First-principles data

ordered In0.25Al0.75As0.75Sb0.25 [Pm], tin incorporated on the aluminum sublattice (SnAl) (next to 4 As), 1/12 substitution; optPBE-vdW; calculated widest gap in the density of states around EF: 0.465 eV; calculated E_LUMO − E_HOMO: 0.000 eV
NbI5 (niobium pentaiodide) [P2_1/c], sulfur incorporated on the iodine sublattice (SI) (site 2 of 5), 1/20 substitution; r2SCAN+D3(BJ); calculated widest gap in the density of states around EF: 0.653 eV; calculated E_LUMO − E_HOMO: 0.000 eV; vs lab value: undoped NbI5 (phase not stated): band gap 1.0 eV
SrAgBiSe3 [P2_1/m], antimony incorporated on the bismuth sublattice (SbBi), 1/4 substitution; r²SCAN; calculated widest gap in the density of states around EF: 1.081 eV; calculated E_LUMO − E_HOMO: 1.081 eV
ordered Rb0.5K1.5NaAs [P3m1], neutral sodium antisite on the potassium site (NaK) (next to 4 As, 3 K, 3 Na and 1 Rb), 32 atoms per supercell; HSE; calculated widest gap in the density of states around EF: 0.670 eV; calculated E_LUMO − E_HOMO: 0.670 eV
CsK2InCl6 [R3], neutral In vacancy, 40-atom cell; DFT-LDA (remark: doubtful); calculated widest gap in the density of states around EF: 2.222 eV
ReO3-type tungsten(VI) oxide; SCAN+rVV10; calculated widest gap in the density of states around EF: 0.891 eV; calculated E_LUMO − E_HOMO: 0.891 eV; vs lab value: WO3 (phase not stated): band gap 2.7 eV (indirect, approximate)
ZrSiC2 [P3m1], neutral vacant carbon site (VC) (4-fold site), 36 atoms per supercell; HSE (remark: doubtful: the moment doesn't fit the electron count, so bands are partly filled on this k-mesh); calculated widest gap in the density of states around EF: 0.442 eV; calculated E_LUMO − E_HOMO: 0.000 eV; total spin moment ms of the cell: 1 μB; maximum local spin moment: 0.109 μB
CsC [P31m], neutral Cs vacancy (site 2 of 2), 36-atom cell; r2SCANh; calculated widest gap in the density of states around EF: 3.529 eV; total spin moment ms of the cell: 1 μB; maximum local spin moment: 0.043 μB